CoNi<sub>12</sub>Ag<sub>3</sub> (P4/mmm) by PET-OMat-S (machine-learned potential) -> Hill shear modulus 72.10 GPa, Hill Young's modulus E<sub>H</sub> 190.1 GPa, elastic stiffness constant C<sub>11</sub> 231.5 GPa, elastic stiffness constant C<sub>12</sub> 146.3 GPa, elastic stiffness constant C<sub>13</sub> 145.2 GPa, elastic stiffness constant C<sub>33</sub> 230.6 GPa
Cu<sub>2</sub>CdSnS<sub>4</sub> (Aem2) by r2SCAN -> mass density 4.718 g/cm3, average nearest-neighbor distance 2.325 Å, lattice constant a 7.854 Å, lattice parameter b 7.929 Å, c-axis length 11.00 Å, ⟨d⟩ from the Cd site to its 4 NNs 2.561 Å; vs measured: Cu2CdSnS4 (tetragonal, I-42m): density = 4.766 g/cm³ (X-ray density)